Relaxed structures from a DFT study of these cases:
- solid Ga(C7H14NOS)3 (C7H14NOS has SMILES CC(C)N(C(=O)[S-])C(C)C); molecular crystal, hypothetical packing copied from the In analogue
- gaseous Ga(C7H14NOS)3 (C7H14NOS has SMILES CC(C)N(C(=O)[S-])C(C)C); hypothetical packing copied from the In analogue

They can include metastable forms, forms that only their symmetry keeps from distorting, and reference structures, such as a clean host or a free molecule. Many lattices were held, and may come from another functional.

The crystal (Ga(C7H14NOS)3), relaxed in rev-vdW-DF2 with the lattice free:
{"group": "P-1", "cell": {"a": 10.441, "b": 12.592, "c": 12.687, "alpha": 70.18, "beta": 66.43, "gamma": 65.59}, "sites": [["C", "2i", 0.0032, 0.5676, 0.2376], ["C", "2i", 0.0595, 0.0606, 0.1707], ["C", "2i", 0.0924, 0.3515, 0.1298], ["C", "2i", 0.0995, 0.8255, 0.4327], ["C", "2i", 0.1407, 0.8111, 0.0597], ["C", "2i", 0.1917, 0.4152, 0.1256], ["C", "2i", 0.2041, 0.6135, 0.5372], ["C", "2i", 0.2089, 0.4299, 0.315], ["C", "2i", 0.2188, 0.9806, 0.1274], ["C", "2i", 0.2336, 0.4992, 0.0073], ["C", "2i", 0.2393, 0.7231, 0.4491], ["C", "2i", 0.2537, 0.2942, 0.356], ["C", "2i", 0.2595, 0.0601, 0.9144], ["C", "2i", 0.2615, 0.8205, 0.5833], ["C", "2i", 0.2651, 0.9487, 0.545], ["C", "2i", 0.2785, 0.8485, 0.9897], ["C", "2i", 0.3213, 0.7485, 0.6877], ["C", "2i", 0.3331, 0.0177, 0.1403], ["C", "2i", 0.339, 0.4771, 0.2686], ["C", "2i", 0.4177, 0.7562, 0.0183], ["C", "2i", 0.4782, 0.743, 0.4241], ["Ga", "2i", 0.244, 0.2575, 0.7573], ["H", "2i", 0.0168, 0.5847, 0.8738], ["H", "2i", 0.0177, 0.8454, 0.5172], ["H", "2i", 0.0193, 0.9785, 0.8258], ["H", "2i", 0.037, 0.07, 0.2602], ["H", "2i", 0.0411, 0.1499, 0.1138], ["H", "2i", 0.0421, 0.8816, 0.0399], ["H", "2i", 0.0463, 0.8011, 0.3889], ["H", "2i", 0.0785, 0.2831, 0.2114], ["H", "2i", 0.1208, 0.7907, 0.1555], ["H", "2i", 0.1252, 0.9075, 0.3789], ["H", "2i", 0.1293, 0.4679, 0.3921], ["H", "2i", 0.1359, 0.5859, 0.5108], ["H", "2i", 0.1362, 0.5725, 0.9892], ["H", "2i", 0.1418, 0.6326, 0.626], ["H", "2i", 0.1419, 0.3075, 0.0546], ["H", "2i", 0.1455, 0.8242, 0.6123], ["H", "2i", 0.1528, 0.7304, 0.036], ["H", "2i", 0.158, 0.2632, 0.386], ["H", "2i", 0.1977, 0.9957, 0.6181], ["H", "2i", 0.2207, 0.9977, 0.4702], ["H", "2i", 0.2271, 0.8898, 0.181], ["H", "2i", 0.2477, 0.7877, 0.7653], ["H", "2i", 0.2862, 0.4486, 0.9366], ["H", "2i", 0.295, 0.3471, 0.1386], ["H", "2i", 0.2955, 0.8606, 0.8954], ["H", "2i", 0.2977, 0.2683, 0.4299], ["H", "2i", 0.3013, 0.5751, 0.2422], ["H", "2i", 0.3053, 0.5378, 0.5431], ["H", "2i", 0.3062, 0.6982, 0.3632], ["H", "2i", 0.3089, 0.0168, 0.2336], ["H", "2i", 0.3132, 0.5368, 0.0053], ["H", "2i", 0.3248, 0.6551, 0.7089], ["H", "2i", 0.3318, 0.1077, 0.0886], ["H", "2i", 0.3411, 0.2468, 0.2871], ["H", "2i", 0.3785, 0.9499, 0.5185], ["H", "2i", 0.3915, 0.4513, 0.3375], ["H", "2i", 0.4103, 0.7414, 0.1111], ["H", "2i", 0.4238, 0.4406, 0.192], ["H", "2i", 0.4325, 0.7503, 0.669], ["H", "2i", 0.4358, 0.67, 0.0014], ["H", "2i", 0.4445, 0.9544, 0.1121], ["H", "2i", 0.4853, 0.2149, 0.0368], ["N", "2i", 0.1278, 0.4742, 0.2274], ["N", "2i", 0.2555, 0.9669, 0.0055], ["N", "2i", 0.3325, 0.7607, 0.4818], ["O", "2i", 0.0701, 0.3932, 0.8366], ["O", "2i", 0.2274, 0.1657, 0.9298], ["O", "2i", 0.442, 0.2306, 0.5442], ["S", "2i", 0.072, 0.354, 0.6494], ["S", "2i", 0.3065, 0.05, 0.769], ["S", "2i", 0.4418, 0.3189, 0.7062]]}

A free molecule (21 C, 1 Ga, 42 H, 3 N, 3 O and 3 S atoms), relaxed in rev-vdW-DF2:
73
pbc="F F F"
H 0.475 0.237 -3.396
H 0.929 -0.351 -5.021
H 2.179 0.302 -3.928
H 0.412 -3.572 -3.077
H -0.138 -2.653 -4.503
H -0.59 -2.11 -2.861
H 4.297 -1.552 -3.828
H 4.475 -0.415 -2.46
H 5.491 -1.878 -2.555
H 2.732 -4.291 -1.62
H 4.458 -4.175 -2.054
H 3.218 -3.955 -3.307
H -0.766 -4.44 3.018
H -1.141 -3.82 1.387
H -2.13 -5.128 2.098
H -4.378 -2.093 2.474
H -4.282 -3.731 1.776
H -3.337 -2.397 1.056
H -0.142 -2.939 5.327
H -1.708 -3.758 5.597
H -1.146 -2.521 6.741
H -3.746 -0.595 4.779
H -3.283 -1.131 6.416
H -3.94 -2.306 5.258
H 0.958 5.343 1.105
H 2.538 5.451 0.285
H 1.984 3.89 0.956
H 1.454 3.544 -2.815
H 2.297 2.807 -1.424
H 2.83 4.39 -2.059
H -1.829 5.537 0.639
H -2.734 6.175 -0.759
H -0.993 6.495 -0.616
H -1.325 3.709 -3.256
H -0.675 5.359 -3.031
H -2.431 5.095 -3.07
H 2.227 -2.187 -4.064
H 3.7 -2.14 -0.864
H -2.97 -3.627 3.837
H -1.285 -0.765 5.003
H 0.733 5.441 -1.371
H -2.329 3.745 -0.995
O 0.283 -0.633 -1.185
O -1.159 -1.423 1.314
O 0.756 1.971 0.191
S 2.137 -1.006 0.571
S -0.293 0.26 3.083
S -1.786 1.586 -0.096
C 1.466 -1.129 -1.025
C -1.166 -1.158 2.579
C -0.336 2.529 -0.226
N 2.102 -1.686 -2.074
N -1.83 -1.968 3.428
N -0.289 3.774 -0.741
C 1.25 -0.288 -3.97
C 0.21 -2.561 -3.462
C 4.484 -1.478 -2.745
C 3.459 -3.757 -2.25
C -1.58 -4.2 2.318
C -3.703 -2.821 1.999
C -1.176 -2.796 5.676
C -3.295 -1.418 5.354
C 1.659 4.807 0.449
C 1.953 3.755 -1.857
C -1.775 5.739 -0.441
C -1.476 4.664 -2.732
C 1.476 -1.7 -3.421
C 3.454 -2.261 -1.929
C -2.54 -3.174 2.93
C -1.867 -1.69 4.877
C 1.006 4.484 -0.898
C -1.513 4.448 -1.218
Ga -0.001 0.138 0.684

A free molecule (21 C, 1 Ga, 42 H, 3 N, 3 O and 3 S atoms), relaxed in rev-vdW-DF2:
73
pbc="F F F"
H 0.025 -4.126 1.267
H 0.134 -5.532 2.364
H 1.428 -5.226 1.178
H 1.044 -2.632 4.638
H -0.097 -3.986 4.424
H -0.207 -2.548 3.369
H 3.903 -5.294 2.566
H 4.157 -4.527 0.972
H 5.445 -4.491 2.205
H 3.763 -1.916 4.407
H 5.211 -2.945 4.244
H 3.657 -3.677 4.694
H -4.238 -0.257 2.01
H -3.445 -0.777 0.496
H -5.144 -0.225 0.474
H -3.277 2.748 -0.974
H -4.59 1.583 -1.294
H -2.887 1.04 -1.323
H -3.163 1.439 4.018
H -4.515 2.313 3.242
H -3.432 3.169 4.359
H -2.168 4.395 1.01
H -2.851 4.923 2.571
H -3.899 4.137 1.372
H -0.185 3.241 -1.961
H -1.268 2.927 -3.346
H -0.24 4.385 -3.333
H 3.016 2.522 -3.925
H 2.411 2.976 -2.307
H 2.318 4.141 -3.658
H -1.702 0.483 -4.66
H -1.108 -0.071 -6.247
H -0.939 1.637 -5.792
H 1.421 -0.308 -6.642
H 2.561 0.101 -5.332
H 1.701 1.393 -6.217
H 2.085 -4.577 3.489
H 4.327 -2.292 2.025
H -4.469 2.046 1.101
H -1.509 2.855 2.833
H 0.713 2.72 -4.844
H 0.423 -0.764 -4.426
O 0.684 -1.815 1.272
O -1.269 0.192 0.206
O 1.011 1.279 -1.336
S 2.991 -0.741 0.784
S 0.225 1.508 1.848
S 0.549 -1.161 -2.061
C 1.949 -1.931 1.51
C -1.296 1.116 1.109
C 0.784 0.53 -2.367
N 2.393 -2.935 2.292
N -2.462 1.722 1.407
N 0.722 1.091 -3.592
C 0.713 -4.743 1.859
C 0.486 -3.218 3.892
C 4.357 -4.434 2.05
C 4.125 -2.898 4.071
C -4.155 -0.062 0.93
C -3.602 1.707 -0.823
C -3.468 2.399 3.574
C -2.885 4.136 1.803
C -0.283 3.321 -3.051
C 2.234 3.077 -3.385
C -0.902 0.606 -5.405
C 1.605 0.377 -5.801
C 1.442 -3.898 2.907
C 3.831 -3.1 2.583
C -3.706 1.379 0.67
C -2.531 2.785 2.429
C 0.843 2.562 -3.761
C 0.46 0.273 -4.792
Ga 0.748 -0.126 0.127
